Formula  Space group  Case  Method  Remark  Result
AuVO2  R-3m  spins ferromagnetic  DFT (r2SCAN)  -  density of states within about 0.4 eV of the Fermi level 0.439 states/eV per atom; spin polarisation near the Fermi level 83.98 %; largest spin moment on one atom 1.062 μB
W3AlC2  P63/mmc  -  DFT-LDA  -  density of states within about 0.4 eV of the Fermi level 0.673 states/eV per atom
Hf2ZrNbO8  Pmm2  -0.75% biaxial strain in the (001) plane  DFT (PBE)  doubtful  density of states within about 0.4 eV of the Fermi level 0.262 states/eV per atom
trigonal HfV5CN5  P3m1  -2.4% biaxial strain in the (0001) plane  DFT (PBE)  -  density of states within about 0.4 eV of the Fermi level 0.573 states/eV per atom; energy relative to the unstrained cell 18.26 meV/atom; mean in-plane stress, positive in tension -13.22 GPa
orthorhombic RuCo2PtSi8  Pmmm  -  DFT (PBE)  -  density of states within about 0.4 eV of the Fermi level 0.335 states/eV per atom
monoclinic MoNbTi2O8  C2/m  at 4 GPa  DFT (PBEsol)  -  density of states within about 0.4 eV of the Fermi level 0.441 states/eV per atom; spin polarisation near the Fermi level 18.53 %; largest spin moment on one atom 0.584 μB
Sn4S4Se3Te  P3m1  +2% uniaxial strain along [11-20], other dimensions held  DFT-LDA  -  density of states within about 0.4 eV of the Fermi level 0.171 states/eV per atom
cubic HgFeAl4O8  F-43m  -  DFT (PBEsol)  doubtful  density of states within about 0.4 eV of the Fermi level 0.207 states/eV per atom; spin polarisation near the Fermi level -97.01 %